compound & symmetry & case & functional & remark & result \\
\hline
Al3V & I4/mmm & complex of an interstitial C atom and a vacant vanadium site, tetragonal D0_22-ordered, space group I4/mmm (No. 139) & PBEsol & not checked against measurements; probably only metastable against splitting into two defects & formation energy relative to that of C's most stable site (extreme Al-rich limit, where a native defect costs no energy) 0.57 eV; formation energy relative to that of C's most stable site (extreme V-rich limit, where a native defect costs no energy) 2.82 eV; formation energy relative to that of C's most stable site (chemical potentials midway between their two extremes) 1.69 eV \\
Al2Ti & Cmmm & rearranged configuration of C initially on the Al site, starting from the Al 2b Wyckoff position, axes set with a < b & PBEsol & not checked against measurements; a host atom left its site as it relaxed & formation energy relative to that of C's most stable site (extreme Al-rich limit, where a native defect costs no energy) 1.94 eV; formation energy relative to that of C's most stable site (extreme Ti-rich limit, where a native defect costs no energy) 1.20 eV; formation energy relative to that of C's most stable site (chemical potentials midway between their two extremes) 1.57 eV \\